Calculated properties

Formula  Symmetry  Case  Functional  Result
Mg14SiPb  No. 38  -  GGA-PBE  D(E) averaged from about 0.4 eV below to about 0.4 eV above EF 0.414 states/eV per atom
SnSi3  P3m1  +2.4% uniaxial strain along [1-100]  HSE  calculated smallest direct gap 0.403 eV
ordered Hf0.5Ti0.5C  No. 166  -  GGA-PBE  lattice parameter a 3.188 Å; unit cell dimension c 15.54 Å; ρ 9.123 g/cm³; ⟨dNN⟩ 2.232 Å
Mg3PAs  No. 25  -  SevenNet-l3i5 (machine-learned potential)  enthalpy of formation -0.6 eV per atom